DFT results

r2SCAN gives NbIrSi2 (space group Pmc21) an electron-phonon coupling strength λ of 0.361 and an electron mean free path at room temperature of 4.669 nm.

r2SCAN predicts that Ti4N3O (space group #65) has an electron-phonon coupling strength λ of 0.524 and an electron mean free path at room temperature of 4.614 nm.